HSE06 run on Li2ThBi2 in P-3m1 finished: calculated bandgap energy = 0.69 eV
DD-r2SCANH with spin-orbit coupling run on KLiZnO2 in No. 12 finished: calculated bandgap energy = 5.59 eV
HSE06 run on Zn4B6O13 in I-43m finished: calculated bandgap energy = 5.47 eV [experiment: band gap 5.8 eV]
HSE06 run on CsRbLi2O2 in No. 12 finished: calculated bandgap energy = 3.77 eV